Simulation summary

YCoGa4 [No. 51]; DFT-r2SCAN; main component Vzz of the EFG tensor at Y: 5.10 ×10²¹ V/m²; quadrupole asymmetry parameter for yttrium: 0.44; main component Vzz of the EFG tensor at Co: -1.99 ×10²¹ V/m²; quadrupole asymmetry parameter for cobalt: 0.84; Co NQCC (absolute value): 20.2 MHz; max. NQR freq. (Co): 4.01 MHz
Y2ZnB2 [No. 65]; DFT-r2SCAN; reflectivity at 450 nm: 42 %; reflectivity at 550 nm: 44 %; reflectivity at 633 nm: 40 %; reflectivity at 650 nm: 39 %